Computed values

[r²SCAN] Co9Ta2Zr (R-3m): N_4d(EF) of Zr in states/(eV·Zr atom) = 0.74, N_5d(EF) of Ta in states/(eV·Ta atom) = 1.03, N_3d(EF) of Co in states/(eV·Co atom) = 1.10
[r2SCAN+rVV10] La3SbAs (Pnma): N_5d(EF) of La in states/(eV·La atom) = 0.55, N_4f(EF) of La in states/(eV·La atom) = 0.056, N_5s(EF) of Sb in states/(eV·Sb atom) = 0.005, N_5p(EF) of Sb in states/(eV·Sb atom) = 0.050, N_4s(EF) of As in states/(eV·As atom) = 0.007, N_4p(EF) of As in states/(eV·As atom) = 0.050
[r²SCAN] LaRh2GaAs (P4/nmm): N_4p(EF) of As in states/(eV·As atom) = 0.48
[r²SCAN] Ni12NbGe3 (P4/mmm): N_4d(EF) of Nb in states/(eV·Nb atom) = 0.13, N_3d(EF) of Ni in states/(eV·Ni atom) = 0.23, N_4s(EF) of Ge in states/(eV·Ge atom) = 0.003, N_4p(EF) of Ge in states/(eV·Ge atom) = 0.18
[r²SCAN] Ni13Pt3 (Amm2): N_3d(EF) of Ni in states/(eV·Ni atom) = 1.31, N_5d(EF) of Pt in states/(eV·Pt atom) = 0.53
[r²SCAN] In12Ir6Sr (R-3m): N_4d(EF) of Sr in states/(eV·Sr atom) = 0.26, N_5d(EF) of Ir in states/(eV·Ir atom) = 0.37, N_5s(EF) of In in states/(eV·In atom) = 0.048, N_5p(EF) of In in states/(eV·In atom) = 0.26
[r²SCAN] InY2La (P4/mmm): N_5d(EF) of La in states/(eV·La atom) = 0.59, N_4f(EF) of La in states/(eV·La atom) = 0.082, N_4d(EF) of Y in states/(eV·Y atom) = 0.63, N_5s(EF) of In in states/(eV·In atom) = 0.015, N_5p(EF) of In in states/(eV·In atom) = 0.32
[r²SCAN] IrNiFe2 (Pmmm): N_3d(EF) of Fe in states/(eV·Fe atom) = 0.72, N_3d(EF) of Ni in states/(eV·Ni atom) = 0.64, N_5d(EF) of Ir in states/(eV·Ir atom) = 0.39
[r²SCAN] Y3TiGa12 (P4/mmm): N_4d(EF) of Y in states/(eV·Y atom) = 0.40, N_3d(EF) of Ti in states/(eV·Ti atom) = 1.06, N_4s(EF) of Ga in states/(eV·Ga atom) = 0.099, N_4p(EF) of Ga in states/(eV·Ga atom) = 0.23
[r2SCAN+rVV10] BiLa2Se (R-3m): N_5d(EF) of La in states/(eV·La atom) = 0.68, N_4f(EF) of La in states/(eV·La atom) = 0.14, N_6s(EF) of Bi in states/(eV·Bi atom) = 0.002, N_6p(EF) of Bi in states/(eV·Bi atom) = 0.12, N_4p(EF) of Se in states/(eV·Se atom) = 0.051
[r2SCAN+rVV10] BiSrBaF2 (I4mm): N_5d(EF) of Ba in states/(eV·Ba atom) = 0.084, N_4d(EF) of Sr in states/(eV·Sr atom) = 0.072, N_6s(EF) of Bi in states/(eV·Bi atom) = 0.012, N_6p(EF) of Bi in states/(eV·Bi atom) = 0.58, N_2p(EF) of F in states/(eV·F atom) = 0.003
[r²SCAN] LaCaSi4 (I-4m2): N_3d(EF) of Ca in states/(eV·Ca atom) = 0.19, N_5d(EF) of La in states/(eV·La atom) = 0.39, N_4f(EF) of La in states/(eV·La atom) = 0.13, N_3p(EF) of Si in states/(eV·Si atom) = 0.18